With MACE-MPA-0 (machine-learned potential), we obtain for Mn3SeTe2 [P-3m1] an enthalpy of formation of -0.19 eV/atom.
Calculations on a two-dimensional crystal of PtSe2 (platinum diselenide) (uniaxial strain εyy = -0.5%, y in-plane and ⊥ shortest lattice vector) with PET-OMAD-S (machine-learned potential) yield a min. optical phonon freq. at Γ (imag. as negative) of 177.6 1/cm.
With PBE, we obtain for PbSiC2 [R3m] (-3% biaxial strain in the (0001) plane) a CBM effective mass of 0.27 m₀.
Calculations on W4Mo3 [No. 42] with PBEsol yield a DOS within ~0.2 eV of EF of 0.507 states/eV per atom.